Computed values

r2SCAN+rVV10 predicts that SrSn3Se4(111) surface (No. 6) has a surface energy of 0.45 J/m2.
hybrid DFT (HSE06) gives Ga11Si36BC36N12 (No. 8) a computed band gap of 3.63 eV.